Computed values

With optB88-vdW//rev-vdW-DF2, we obtain for the surface reaction SiClN(C(CH3)(NCH(CH3)2))(CH(CH3)2)(ads) → iPr-AMD(ads) + SiCl(ads) on δ-Ni2Si(100) with Ni termination (lattice parameters b < a < c) (iPr-amd: N,N'-diisopropylacetamidinate) (remark: the same calculation in rev-vdW-DF2 missed its lab check) a barrier height from the adsorbed reactant to the transition state of 0.64 eV.
With ωB97M-V//PBE0-D3(BJ), we obtain for the gas-phase reaction Al(OiPr)3 + H2S → Al(OiPr)2(SH) + iPrOH (remark: not checked against measurements; the saddle lies below the separated products; the reactants first form a complex; the barrier from the reactants' complex may be much higher) a HTS − ΣH(separated reactants) at 298 K, one step of -21.3 kJ mol⁻¹, an activation Gibbs energy ΔG‡ at 298 K and 1 bar for a single step, with separated reactants as the zero of energy of 25 kJ mol⁻¹, an activation Gibbs energy ΔG‡ at 500 K and 1 bar for a single step, with separated reactants as the zero of energy of 56 kJ mol⁻¹ and an activation Gibbs energy ΔG‡ at 700 K and 1 bar for a single step, with separated reactants as the zero of energy of 87 kJ mol⁻¹.
Calculations on gaseous SnF2(OH)2 (name: difluorodihydroxotin) with ωB97M-V//ωB97X-D3(BJ) yield a positive-ion energy change on relaxing from the neutral's geometry of -1.11 eV and a ΔE for anion relaxation from the neutral equilibrium structure of -1.05 eV.
Calculations on randomly placed Si atoms on W sites in W in #229 (concentration of 6.0 per 100 host sites, no thermal vibrations, isotropic average) with PBEsol + Kubo-Greenwood (remark: not checked against measurements; spin-orbit coupling, which is left out, would probably raise it) yield an electrical resistivity in the T → 0 limit of 60.5 micro-ohm cm and a ρ_res/c (c = defect concentration) of 10 μΩ cm per % of sites.